Calculated properties

We ran r2SCAN+rVV10 on a shorted capacitor of polar (Pca21) Hf0.5Zr0.5O2 (001) between Mo(110) electrodes (8 cation planes thick, ordered alloy, bcc Mo strained to fit the film, abrupt single-domain model, polarization counted from cubic fluorite, with Ru in place of the metal of the electrode's first plane at its top interface, polarized away from the top interface, at the interface that the polarization points away from) (remark: not checked against measurements) and found that its areal density of contacts between hafnium in the film and ruthenium in the electrode is 10.1 per nm², its min. contact length (film Hf to electrode Ru) is 2.89 Å and its mean contact distance d(Hf_film–Ru_electrode) is 3.32 Å.

When the short-circuited RuO<sub>2</sub>(100)/Pca2_1-Hf<sub>0.5</sub>Zr<sub>0.5</sub>O<sub>2</sub>(001)/RuO<sub>2</sub>(100) heterostructure with each electrode terminated by its O plane (8 cation planes thick, ordered alloy, rutile RuO2 strained to fit the film, abrupt single-domain model, polarization counted from cubic fluorite, with 1 O removed for each outermost cation at its top interface, polarized toward the top interface, at the interface that the polarization points away from) is calculated with r2SCAN+rVV10 (remark: not checked against measurements; an electrode reconstructed; the film reconstructed here), the areal density of contacts between hafnium in the film and ruthenium in the electrode is 6.3 per nm², the min. contact length (film Hf to electrode Ru) is 3.07 Å and the mean contact distance d(Hf_film–Ru_electrode) is 3.21 Å.